DFT results

BaCl2 (P-62m) / PET-OMat-S+D3(BJ) (machine-learned potential) / C44 16.82 GPa / Poisson's ratio (Hill) 0.315 / speed of sound (longitudinal, polycrystalline) 3.766 km s⁻¹ / polycrystalline transverse sound velocity 1.956 km s⁻¹ / elastic Debye temperature θ_D 211.5 K
CuCo3 (P4/mmm) / EAM (force field) / C44 95.53 GPa / Poisson's ratio (Hill) 0.329 / speed of sound (longitudinal, polycrystalline) 5.214 km s⁻¹ / polycrystalline transverse sound velocity 2.633 km s⁻¹ / elastic Debye temperature θ_D 391.5 K
Sr2ZrNbO6 (P4/mmm) / SevenNet-l3i5 (machine-learned potential) / C44 48.07 GPa
Zn4SnSiO8 (I-4) / MACE-MPA-0 (machine-learned potential) / C44 46.58 GPa / Poisson's ratio (Hill) 0.361 / speed of sound (longitudinal, polycrystalline) 5.601 km s⁻¹ / polycrystalline transverse sound velocity 2.612 km s⁻¹ / elastic Debye temperature θ_D 373.4 K